{"formula": "tetragonal Zr₈AlIn", "sg": "P4/m, no. 83", "xc": "LDA", "remark": "doubtful: it includes the strain energy of another functional's geometry", "energy relative to the composition-weighted average of Zr₄Al and Zr₄In in their I4/m forms [meV per atom]": -7.100}